Calculated properties

Calculations on Cu3Au-type ScIr3 with r²SCAN yield a net magnetization of 0.00 Bohr magnetons per atom.
Calculations on zircon-type YVO4 with HSE yield a net magnetization of 0.00 Bohr magnetons per atom.
With HSE, we obtain for tetragonal AgCuZnGeTe4 [I-4] a ΔHf of -0.30 eV atom⁻¹.
Calculations on rhombohedral V8Sn [R-3] (spin-orbit: if heavy) with Ziman's formula (on r2SCAN's electron-phonon coupling, with PBEsol's spin-orbit correction) yield a phonon-limited TCR at 300 K (r2SCAN, including any SOC correction) of 0.380 % per K.
With Boltzmann equation in r2SCAN, we obtain for rhombohedral HgInPSe [R3m] a Wigner coherence term as a fraction of the total lattice thermal conductivity at 300 K (r2SCAN, Boltzmann transport) of 3.00 %, a max/min LTC anisotropy at 300 K (DFT-r2SCAN + BTE) of 1.90, a smallest eigenvalue of the κL tensor at 300 K (r2SCAN-BTE) of 1.31 W/m-K, a mean fractional phonon linewidth at T = 300 K from r²SCAN Boltzmann transport calculations of 4.30 % and a r²SCAN-calculated mean κph at 300 K of 2.1 W/m-K.
Calculations on trigonal TlAs3O8 [P-3] with HSEsol (remark: without LO-TO splitting) yield a maximum zone-center phonon frequency (no LO-TO splitting) of 997 1/cm.
Calculations on trigonal ScVCl6 [P-31c] with HSE06+D3 (remark: without scattering by spins) yield a BTE-calculated a-axis lattice thermal conductivity κL at T = 300 K at the HSE06 level of 3.59 W/m-K, a phononic thermal conductivity κph parallel to the crystallographic b axis at 300 K from the BTE at the HSE06 level of 3.59 W/m-K, a phonon thermal conductivity along c at 300 K from Boltzmann transport calculations with the HSE06 hybrid functional of 0.92 W/m-K, a κph at 300 K along the most thermally conductive direction, from the BTE at the HSE06 level of 3.59 W/m-K and an isotopically pure mean κL at 300 K (HSE06, BTE) of 2.73 W/m-K.
Calculations on orthorhombic Zn2PN3 [Cmc21] with HSE yield a BTE-calculated a-axis lattice thermal conductivity κL at T = 300 K at the HSE06 level of 29.17 W/m-K, a phononic thermal conductivity κph parallel to the crystallographic b axis at 300 K from the BTE at the HSE06 level of 26.46 W/m-K, a phonon thermal conductivity along c at 300 K from Boltzmann transport calculations with the HSE06 hybrid functional of 32.44 W/m-K, a mean free path above which phonons carry half of the heat at 300 K (Boltzmann transport, HSE06) of 310.3 nm, an isotopically pure mean κL at 300 K (HSE06, BTE) of 30.70 W/m-K and a τ_4ph⁻¹/τ_tot⁻¹ for heat-carrying phonons at T = 300 K (HSE06, Boltzmann equation) of 4.8 %.
Measurements on LuAl2 (Fd-3m) find a superconducting temperature of 1.02 K (C15 (Cu2Mg type)). With isotropic Eliashberg theory in r2SCAN, we obtain for cubic Laves phase LuAl2 [Fd-3m] an isotropic Eliashberg Tc (r2SCAN) of 0.0 K.
Calculations on W3Sb2O12 [P21/c] with HSE yield a calculated direct gap Eg^dir of 4.19 eV, a calculated electronic band gap Eg with SOC included of 4.13 eV, a D_calc of 6.22 g/cm^3 and a ΔE vs. competing phases of 52 meV/atom.
Calculations on MgZrN2 [R-3m] with HSE yield a calculated direct gap Eg^dir of 3.21 eV, a calculated electronic band gap Eg with SOC included of 2.06 eV, a D_calc of 5.24 g/cm^3 and a ΔE vs. competing phases of 10 meV/atom.
Calculations on triclinic Cu11Nb6O26 [P-1] with r2SCAN+U yield a calculated E_gap of 1.96 eV.
Calculations on tetragonal Sc4TiN5 [I4/m] with r²SCAN yield a ħω_p (minimum over directions) of 3.80 eV, a max. eigenvalue of the ωp tensor of 4.24 eV, a plasma frequency along the a axis of 3.80 eV, a b-axis plasma frequency of 3.80 eV, a Drude plasma frequency for E ∥ c of 4.24 eV and a Fermi velocity (RMS average) of 6.13 10⁵ m/s.
With r²SCAN, we obtain for hexagonal LiSrGa4 [P6/mmm] a bulk modulus K of 50 GPa.
With r2SCAN+rVV10, we obtain for LiSrSb [Pnma] a calculated E_gap of 1.00 eV.
Calculations on La4ZrN5 [I4] with r²SCAN yield an average volume per atom of 17.2 Å^3/atom.